Task: estimate the r²SCAN result for tetragonal ZrTaFeRu [P4mm, tetragonal].
Answer: magnitude of the spin contribution to the zirconium magnetic moment in the presence of SOC 0.18 μ_B, magnitude of the spin contribution to the tantalum magnetic moment in the presence of SOC 0.20 μ_B, magnitude of the spin contribution to the iron magnetic moment in the presence of SOC 1.74 μ_B and total spin moment M_spin with spin–orbit coupling (SOC) 1.06 μB per formula unit

Task: estimate the r²SCAN+rVV10 result for orthorhombic TlCeCdTe3 [Cmcm, orthorhombic].
Answer: magnitude of the spin contribution to the cerium magnetic moment in the presence of SOC 1.04 μ_B